Li₄Cd₅ [I4/mmm]; PET-OMat-S (machine-learned potential); lowest zone-center optical phonon frequency (negative if imaginary) 53.43 cm^-1
SrV10O15 [Cmce], +3% uniaxial strain along [010]; GAM (remark: doubtful); lowest zone-center optical phonon frequency (negative if imaginary) -27.83 cm^-1
SrGa2AsPO7 [R3]; SevenNet-0+D3(BJ) (machine-learned potential); lowest zone-center optical phonon frequency (negative if imaginary) -55.76 cm^-1
ZnCd₂Mg₂Se₅ [Imm2]; PET-OMat-S (machine-learned potential); lowest zone-center optical phonon frequency (negative if imaginary) 36.63 cm^-1